Calculated properties

Q: What does r²SCAN+rVV10 give for a single Cu atom adsorbed on monolayer 1T-HfSe2 (remark: may depend on the cell and k-mesh)?
A: The d_min(adatom–Se) at the saddle point of the lowest-energy hopping path is 2.23 angstrom, the vertical distance above the clean surface's outermost atom at the saddle of the minimum-barrier hop is 0.86 angstrom, the atoms-in-molecules (AIM) charge at the saddle point of the minimum-barrier hop is 0.37 e and the magnitude of the adatom's Hirshfeld magnetic moment (spin only) at the easiest hop's transition state is 0.00 μB.

Q: What does r²SCAN+rVV10 give for a single Bi adatom on monolayer WSe2?
A: The shortest distance to an Se atom at the most stable adsorption site is 3.66 angstrom, the adatom z coordinate at its ground-state site, with the clean surface's topmost atom at z = 0 is 3.13 angstrom, the QTAIM (Bader) charge at the minimum-energy site is 0.08 e and the Hirshfeld spin moment (absolute value) of the adsorbed atom at its global-minimum adsorption site is 2.65 μB.

Task: estimate the r²SCAN+rVV10 result for a lone zinc adatom on monolayer MoSe2.
Answer: d_min(adatom–Se) at the saddle point of the lowest-energy hopping path 3.35 angstrom, vertical distance above the clean surface's outermost atom at the saddle of the minimum-barrier hop 2.87 angstrom, atoms-in-molecules (AIM) charge at the saddle point of the minimum-barrier hop 0.06 e and magnitude of the adatom's Hirshfeld magnetic moment (spin only) at the easiest hop's transition state 0.00 μB